Simulation summary

melt-quenched amorphous InGaZnO4 (quench rate 270 K/ps), O atom (bonded to 2 In and 1 Ga; 3.90 Å from the defect) at an O vacancy (charge +2; the missing O was bonded to 2 In and 2 Zn; nearest metals In at 2.4 Å, Zn at 2.4 Å, In at 2.4 Å, Zn at 2.5 Å and Zn at 3.2 Å) by HSE06 on r2SCAN geometries (remark: such values missed their lab check; a learned potential made the glass) -> ¹⁷O quadrupolar coupling constant C_Q 5.78 MHz